We ran r2SCAN+rVV10 on PaBaAs2 (R-3m) and found that its size of the spin moment per protactinium atom with spin-orbit interaction included is 0.55 Bohr magnetons and its total spin moment (SOC included) is 0.67 μB per formula unit.
When RuFe4Hf5 (P4/mmm) is calculated with r²SCAN, the size of the spin moment per iron atom with spin-orbit interaction included is 0.98 Bohr magnetons.
We ran r²SCAN on PtVNb2 (P42/mmc) and found that its size of the spin moment per vanadium atom with spin-orbit interaction included is 1.54 Bohr magnetons.
When Ga2FeHf6 (P-62m) is calculated with r²SCAN, the size of the spin moment per iron atom with spin-orbit interaction included is 1.30 Bohr magnetons.
We ran r²SCAN on Ca2YbBN3 (P4/mmm) and found that its size of the spin moment per ytterbium atom with spin-orbit interaction included is 0.15 Bohr magnetons.
We ran r2SCAN+rVV10 on MnGaSn2S5 (Cmc21) and found that its size of the spin moment per manganese atom with spin-orbit interaction included is 3.72 Bohr magnetons.
We ran r2SCAN+U on WK2Cl2F4 (C2/m) and found that its size of the spin moment per tungsten atom with spin-orbit interaction included is 0.88 Bohr magnetons.
We ran r2SCAN+U on UCa2K3O6 (C2/m) and found that its size of the spin moment per uranium atom with spin-orbit interaction included is 0.84 Bohr magnetons and its total spin moment (SOC included) is 0.94 μB per formula unit.